According to HSE06@PBE, Al1 As2 In2 P1 (space group Imm2) has a calculated direct gap E_g,dir of 1.256 eV.

At the DFT-r2SCAN level, a (100) slab of Au3 Cu1 Sn4 (space group C2/m) (10.8 Å thick) (remark: doubtful: it includes the strain energy of another functional's geometry) shows a γ_surf of 0.90 J/m².

According to PBE+D3(BJ), BiSbS3 (space group Cm) has an electron effective mass m* of 0.23 m₀.

According to DFT-PBEsol, the (100) surface of HfGeO4 (space group Cmmm) (13.1 Å film) has a γ_surf of 0.97 J/m².

At the PBE+D3(BJ) level, a sheet of BiVC2 (space group P3m1) (1 layer) shows an avg. NN distance r_NN of 2.101 Å, a thickness between the outermost atoms of 8.630 Å and a lattice parameter a of 3.463 Å.

At the DFT-PBEsol level, C1 Si1 Ti2 (space group Pmc2₁) shows a volume per atom of 11.6 Å3/atom.

At the DFT (LDA) level, a substitutional tungsten impurity (W_Fe) in hcp Fe (space group P6₃/mmc) (4.17% W substitution) (remark: doubtful) shows a DOS within ~0.4 eV of E_F of 1.348 states/eV per atom.

At the DFT-PBEsol level, a substitutional selenium impurity at the chlorine site (Se_Cl) in Cl6 Cs2 Re1 (space group Fm3̄m) (site fraction 1/24) shows a total spin moment m_s of the cell of 11 μB and a largest on-site spin moment of 2.283 μB.